DFT results

* Al (aluminium) in Fm-3m, No. 225, sheared by +1.12% between the [001] and [110] axes: EAM (force field) ΔE vs. the undeformed cell 0.206 meV atom⁻¹, stress in shear 0.354 GPa
* Ti3VO8 in C222, No. 21, -2.25% (100) biaxial strain: r2SCAN lattice parameter along the a axis 5.476 Å, b 9.270 Å, c-axis lattice parameter 5.221 Å, density 4.042 g cm⁻³, ⟨dNN⟩ 1.918 Å, distance from O to its farthest first-shell neighbor 1.969 Å
* Cd2Zn4SeTe5 in P3m1: HSE06 conduction-band effective mass 0.13 mₑ
* Ba2ScBiHf2O9 in Cmmm, No. 65: PBEsol calculated energy band gap 2.15 eV
* Pd5Pt in P-62m, No. 189: PET-OMat-S (machine-learned potential) polycrystalline shear modulus in the Voigt-Reuss-Hill approximation 37.36 GPa, Young's modulus E in the Hill approximation 104.7 GPa, elastic tensor component C11 238.8 GPa, elastic tensor component C12 165.5 GPa, elastic tensor component C13 126.9 GPa, elastic tensor component C33 263.4 GPa
* Nb3Ta2W3 in Immm, No. 71: PET-MAD-S 1.6 (machine-learned potential) (remark: without LO-TO splitting) highest Γ-point phonon frequency 193 cm⁻¹
* Mn2Fe3Sn3 in Pmmm, No. 47, fixed Mn2Fe3Ga3 cell: PBEsol total magnetic moment per atom 1.06 Bohr magnetons per atom
* InGaNAs in Pmm2, No. 25: MACE-MPA-0 (machine-learned potential) (remark: doubtful: it relaxed to a cell whose proportions differ from the given one's by over 8%) Debye temperature ΘD from the average sound velocity 230.4 K